{"compound": "Hf3Rh4Si4", "space_group": "Immm", "system": "(121) surface", "method": "r2SCAN meta-GGA", "specific surface energy [J m-2]": 1.81}
{"compound": "LaN2", "space_group": "C2/c", "system": "(110) surface", "method": "r2SCAN meta-GGA", "specific surface energy [J m-2]": 0.97}
{"compound": "Ag₅TlIn₇ (110)", "space_group": "Imm2, no. 44", "method": "r2SCAN meta-GGA", "specific surface energy [J m-2]": 0.55}
{"compound": "AgCdAlTe₃ (512̄)", "space_group": "Cm, no. 8", "method": "r2SCAN meta-GGA", "specific surface energy [J m-2]": 0.30}
{"compound": "Li₂Sr₂Ni₁₅ (112̄3)", "space_group": "R3̄m, no. 166", "method": "r2SCAN meta-GGA", "specific surface energy [J m-2]": 1.54}
{"compound": "CsCdAuS2", "space_group": "Cmme", "system": "(131) surface", "method": "r2SCAN meta-GGA", "specific surface energy [J m-2]": 0.34}
{"compound": "Ge₂BSb (100)", "space_group": "I4̄2d, no. 122", "method": "r2SCAN meta-GGA", "specific surface energy [J m-2]": 0.96}
{"compound": "Cd₄OS₃ (110)", "space_group": "Pmn2₁, no. 31", "method": "r2SCAN meta-GGA", "specific surface energy [J m-2]": 0.46}
{"compound": "low tridymite (silica)", "space_group": "Cc, no. 9", "system": "(001)-oriented surface", "measured": "SiO2 (amorphous): mean surface energy 0.27 J/m² (surface enthalpy)", "method": "r2SCAN meta-GGA", "remark": "may be polar", "specific surface energy [J m-2]": 1.94}
{"compound": "AuIn₃₂As₇P₂₄ (010)", "space_group": "Cmm2, no. 35", "method": "r2SCAN+rVV10", "specific surface energy [J m-2]": 0.78}
{"compound": "rock-salt AgF", "space_group": "Fm-3m", "system": "(111) surface", "method": "r2SCAN meta-GGA", "specific surface energy [J m-2]": 0.48}
{"compound": "Mn4Si7", "space_group": "P-4c2", "system": "(111) surface", "method": "r2SCAN meta-GGA", "remark": "may be polar", "specific surface energy [J m-2]": 1.89}
{"compound": "Y17Bi6SbO36", "space_group": "P1", "system": "(010) surface", "method": "r2SCAN meta-GGA", "specific surface energy [J m-2]": 0.86}
{"compound": "LaMgPd (112̄0)", "space_group": "P6̄2m, no. 189", "method": "DFT (PBEsol)", "specific surface energy [J m-2]": 0.98}
{"compound": "CaYMg₆ (113)", "space_group": "P4/mmm, no. 123", "method": "r2SCAN meta-GGA", "specific surface energy [J m-2]": 0.86}
{"compound": "ScMoSi (001)", "space_group": "Pnma, no. 62", "method": "r2SCAN meta-GGA", "specific surface energy [J m-2]": 2.28}
{"compound": "HfRhGe (201)", "space_group": "Pnma, no. 62", "method": "r2SCAN meta-GGA", "specific surface energy [J m-2]": 2.05}
{"compound": "Co₈N (331)", "space_group": "Fm3̄m, no. 225", "method": "r2SCAN meta-GGA", "specific surface energy [J m-2]": 2.29}
{"compound": "α-PbO2-type magnesium fluoride (021)", "method": "r2SCAN meta-GGA", "specific surface energy [J m-2]": 0.88}
{"compound": "Ti₄Mo₂Si₅ (010)", "space_group": "Ibam, no. 72", "method": "r2SCAN meta-GGA", "specific surface energy [J m-2]": 2.27}
{"compound": "MgBeSn2As4", "space_group": "I-4", "system": "(121) surface", "method": "r2SCAN+rVV10", "specific surface energy [J m-2]": 0.86}
{"compound": "V₆PdGa (221)", "space_group": "Pm3̄, no. 200", "method": "r2SCAN meta-GGA", "specific surface energy [J m-2]": 2.49}
{"compound": "Y₇BiV₈O₃₂ (112)", "space_group": "I4̄, no. 82", "method": "r2SCAN meta-GGA", "specific surface energy [J m-2]": 1.02}
{"compound": "RuAsTe", "space_group": "P21/c", "system": "(11-1) surface", "method": "r2SCAN meta-GGA", "specific surface energy [J m-2]": 1.20}
{"compound": "Mg3CdS4", "space_group": "P-43m", "system": "(100) surface", "method": "r2SCAN+rVV10", "specific surface energy [J m-2]": 1.01}
{"compound": "CuZr₁₅O₃₂ (011̄)", "space_group": "P1, no. 1", "method": "r2SCAN meta-GGA", "remark": "may be polar", "specific surface energy [J m-2]": 1.37}
{"compound": "YCoO3", "space_group": "Pnma", "system": "(121) surface, no spin", "method": "r2SCAN+rVV10", "specific surface energy [J m-2]": 2.01}
{"compound": "AlSiCN (202̄1)", "space_group": "P3m1, no. 156", "method": "r2SCAN meta-GGA", "remark": "may be polar", "specific surface energy [J m-2]": 1.52}
{"compound": "B₂CS (101)", "space_group": "I4̄2d, no. 122", "method": "r2SCAN+rVV10", "specific surface energy [J m-2]": 1.88}
{"compound": "ScZr₃N (111)", "space_group": "Pm3̄m, no. 221", "method": "r2SCAN meta-GGA", "specific surface energy [J m-2]": 1.72}
{"compound": "Ba₈Sr₇Bi₈In₈TiO₄₈ (101̄)", "space_group": "P1, no. 1", "method": "r2SCAN meta-GGA", "remark": "may be polar", "specific surface energy [J m-2]": 0.94}
{"compound": "Sc₃ZrO (111̄)", "space_group": "Cm, no. 8", "method": "r2SCAN+rVV10", "specific surface energy [J m-2]": 1.67}